- 2H-molybdenum(IV) selenide, substitutional cadmium impurity at the molybdenum site: r2SCAN+rVV10 with HSE06 band edges transition level above valence band (-1/-2) 1.05 eV, transition level below conduction band (-1/-2) 0.35 eV
- ferroelectric orthorhombic zirconium oxide, chlorine interstitial: HSE06 (remark: a lower state may be missing; the guest may have taken a host atom's site; a charge may not be stable; the host's gap may be too narrow; this method missed its lab check) transition level above valence band (-1/-2) 4.92 eV, transition level below conduction band (-1/-2) 0.61 eV